Simulation summary

HSE06 on r²SCAN geometries run on InGaZnO4 (amorphous), O atom (bonded to 1 In, 1 Ga and 2 Zn; to 1 In, 1 Ga and 1 Zn without the defect; 3.35 Å from the defect) at interstitial H (charge -1; as a hydroxyl; nearest metals Zn at 2.4 Å, In at 2.6 Å, In at 2.6 Å, Zn at 2.8 Å and In at 3.2 Å) (remark: such values missed their lab check; a learned potential made the glass; it may ionize in a larger cell; metals trap two of the electrons, and in HSE06 such forms are almost never as stable as charge +1; includes a lasting rearrangement of the glass) finished: quadrupole coupling C_Q of ¹⁷O = 2.04 MHz
r²SCAN run on a-In–Ga–Zn–O with cation ratio In:Ga:Zn = 1:3:2, O atom (bonded to 1 In and 2 Zn; to 1 In and 3 Zn without the defect; 3.30 Å from the defect) at an O vacancy (charge +2; the missing O was bonded to 2 In and 1 Ga; nearest metals Ga at 2.0 Å, Ga at 2.4 Å, In at 2.4 Å, In at 3.0 Å and Ga at 3.0 Å) (remark: such values missed their lab check; a learned potential made the glass; includes a lasting rearrangement of the glass) finished: quadrupole coupling C_Q of ¹⁷O = 3.06 MHz, field-gradient asymmetry η = 0.26